Simulation summary

Ac4Se2TeSH4 in C2/m by PET-OMat-S+D3(BJ) (machine-learned potential) → modulus of rigidity (Hill average) 44.05 GPa, modulus of elasticity (Hill average) 109.6 GPa, maximum phonon frequency at Γ (simulation cell) 1150 cm⁻¹, polycrystalline shear wave velocity 2.331 km/s, Debye temperature Θ$_D$ from the average sound velocity 279.1 K
monoclinic ordered RbCuMnTe$_{0.5}$S$_{1.5}$ in C2, No. 5 by DFT-LDA (remark: not the ground state; doubtful: it includes the strain energy of another functional's geometry) → enthalpy of formation -0.6 eV per atom
monoclinic TaV$_3$Se$_{10}$ in Pm, No. 6 by r2SCAN+rVV10 (remark: doubtful: it includes the strain energy of another functional's geometry) → E$_{mix}$ (ref. V$_2$Se$_5$ and Ta$_2$Se$_5$, both Pmmn) 4.045 meV/atom
trigonal Hf$_3$S$_5$Te in P3m1, No. 156, I dopant on a S site (site 3 of 5), sublattice concentration 1/20 by HSE06+D3(BJ) → energy of substitution 1.1 eV
orthorhombic CuAgIn$_4$Sb$_2$Se$_4$ in C222, No. 21 by r2SCAN meta-GGA → volumetric mass density 5.652 g/cm^3, mean NN distance 2.592 Å, unit-cell parameter a 6.233 Å, b lattice parameter 17.98 Å, c lattice constant 6.239 Å, average bond length from Cu to its 4 closest atoms 2.435 Å
orthorhombic Au$_2$Ag$_3$ in Immm, No. 71 by MACE-MPA-0 (machine-learned potential) → modulus of rigidity (Hill average) 26.50 GPa, modulus of elasticity (Hill average) 72.93 GPa, Poisson's ratio (Voigt–Reuss–Hill average) 0.376, longitudinal sound speed in the polycrystalline material 3.174 km/s, polycrystalline shear wave velocity 1.414 km/s, Debye temperature Θ$_D$ from the average sound velocity 181.3 K
Hf2Ni4ZnAl in P-3m1, Pb substituting for Al, 1 in 4 by MS1 → density of states within about 0.4 eV of the Fermi energy 0.577 states/eV per atom
V8Ir in I4/mmm, (110) surface, 12.6 Å film by HISS (remark: doubtful: it includes the strain energy of another functional's geometry) → surface energy 3.2 J/m^2
cubic Sc$_2$CoGa in Fm$\bar{3}$m, No. 225 by MACE-MPA-0 (machine-learned potential) (remark: not the ground state) → longitudinal sound speed in the polycrystalline material 5.442 km/s, polycrystalline shear wave velocity 3.003 km/s, Debye temperature Θ$_D$ from the average sound velocity 388.1 K
triclinic Y$_2$PbTe$_4$ in P$\bar{1}$, No. 2, neutral H interstitial, 35-atom supercell, elemental reference states by DFT-LDA (remark: doubtful: it includes the strain energy of another functional's geometry) → defect formation energy 0.8 eV
Ga2PAs in P4/mmm by MACE-MPA-0 (machine-learned potential) → stiffness matrix element C44 29.71 GPa, Poisson's ratio (Voigt–Reuss–Hill average) 0.286, longitudinal sound speed in the polycrystalline material 4.981 km/s, polycrystalline shear wave velocity 2.725 km/s, Debye temperature Θ$_D$ from the average sound velocity 346.5 K
triclinic silver(II) sulphate in P$\bar{1}$, No. 2, neutral O self-interstitial, cell size N$_{atoms}$ = 36 by HSE06 hybrid DFT → density of states within about 0.4 eV of the Fermi energy 0.246 states/eV per atom
tetragonal ordered Ta$_{0.75}$Nb$_{0.25}$Mo in P4/mmm, No. 123, Hf dopant on a Nb site, sublattice concentration 1/4 by HSE06 hybrid DFT → density of states within about 0.4 eV of the Fermi energy 0.674 states/eV per atom
tetragonal GaGe$_2$Sb in I$\bar{4}$2d, No. 122, neutral vacant Sb site, 32-atom supercell, elemental reference states by r2SCAN meta-GGA → defect formation energy 3.1 eV
Sc3Zn4Al2 in C2/m, (001) surface, 14.5 Å film by DFT-LDA → E$_{vac}$ − E$_F$ 3.4 eV
tetragonal Ir$_3$Rh$_5$ in P4/mmm, No. 123, (110)-oriented surface, 3.8 Å thick by DFT (PBEsol) → density of states within about 0.2 eV of the Fermi energy 2.064 states/eV per atom
cubic strontium polonide in Fm$\bar{3}$m, No. 225 by DFT (PBEsol) → low-frequency dielectric constant 13
tetragonal Rb$_2$MnF$_5$ in P4/mmm, No. 123, Mg dopant on a Mn site, sublattice concentration 1/4 by HSE06 hybrid DFT (remark: doubtful) → theoretical max. energy gap near E$_F$ 2.335 eV
tetragonal ordered AlP$_{0.5}$As$_{0.25}$Sb$_{0.25}$ in I$\bar{4}$, No. 82, Se dopant on a P site (site 1 of 2), sublattice concentration 1/8 by r2SCAN meta-GGA → unit-cell parameter a 5.714 Å, c lattice constant 11.37 Å, avg. dopant–NN distance (4 neighbors) 2.546 Å, relative change in volume per atom 0.521 %
tetragonal Ti$_2$IrRh$_9$ in P4/mmm, No. 123, neutral vacant Rh site (site 2 of 4), 48-atom supercell, elemental reference states by HSE06 hybrid DFT (remark: doubtful: it includes the strain energy of another functional's geometry) → defect formation energy 3.3 eV
orthorhombic Zr$_2$BN in Cmcm, No. 63, (100)-oriented surface, 8.3 Å thick by HSE06 hybrid DFT → density of states within about 0.2 eV of the Fermi energy 0.319 states/eV per atom
trigonal TiTa$_3$W$_2$N$_6$ in P3m1, No. 156, P dopant on a N site (site 4 of 6), 5.56% P doping by r2SCAN+SOC → density of states within about 0.4 eV of the Fermi energy 0.300 states/eV per atom, total spin magnetic moment of the cell 1.717 μ_B, largest local magnetic moment (spin contribution) 0.407 μ_B, magnitude of the largest atomic orbital magnetic moment 0.013 μ_B
rhombohedral RbYbO$_2$ in R$\bar{3}$m, No. 166, N dopant on an O site, sublattice concentration 1/14 by DFT (PBEsol) → density of states within about 0.4 eV of the Fermi energy 2.592 states/eV per atom
Ba$_2$Au$_5$Ga, thin (100)-oriented layer, roughly 10 angstroms thick, using the ordered phase's crystallographic axes, outermost gold atoms replaced by copper by DFT (PBEsol) → E$_{vac}$ − E$_F$ 3.5 eV
tetragonal potassium manganese trichloride in P4/mbm, No. 127, (100)-oriented surface, 6.9 Å thick by BLYP (remark: not the ground state) → theoretical band gap 1.3 eV
monoclinic SnInS$_2$Br in P2$_1$/m, No. 11 by rev-vdW-DF2 → conduction-band effective mass 0.47 m0
calcium metagermanate wollastonite, Sc dopant on a Ca site (site 3 of 3), sublattice concentration 1/6 by r2SCAN+rVV10 (remark: doubtful: it includes the strain energy of another functional's geometry) → energy of substitution 1.1 eV
trigonal discandium trisulfide in P$\bar{3}$m1, No. 164, two-dimensional structure, 3 layers thick by HSE06+D3 → theoretical lowest direct band-gap energy E$_{dir}$ 3.365 eV, hole effective mass (harmonic mean over directions) 1.077 m0; vs expt.: bulk Sc2S3 (Fddd): band gap = 2.78 eV
monoclinic CoCr$_2$Se$_4$ in C2/m, No. 12, (110)-oriented surface, 3.4 Å thick by r2SCAN meta-GGA → density of states within about 0.2 eV of the Fermi energy 0.281 states/eV per atom, spin polarisation near the Fermi level 99.99 %, largest local magnetic moment (spin contribution) 3.056 μ_B
tetragonal Ti$_5$Ru$_4$Rh in P4/mmm, No. 123 by HSE06 hybrid DFT (remark: doubtful: it includes the strain energy of another functional's geometry) → enthalpy of formation -1.0 eV per atom
tetragonal ScTiNi$_2$ in P4/mmm, No. 123, (110)-oriented surface, 4.3 Å thick by BEEF-vdW (remark: doubtful: it includes the strain energy of another functional's geometry) → surface energy 1.4 J/m^2
tetragonal Cu$_2$ZnAlSe$_4$ in I$\bar{4}$2m, No. 121, Cd dopant on an Al site, sublattice concentration 1/4 by DFT (PBEsol) → density of states within about 0.4 eV of the Fermi energy 0.501 states/eV per atom